First-principles data

When Li2NbBiO6 (R3, no. 146) (R3-type order, 23% pairs of dissimilar atoms) is calculated with PBE (remark: doubtful: it includes the strain energy of another functional's geometry), the relative energy vs. the R3 ordering with 46% heteroatomic pairs is 74.27 meV/atom.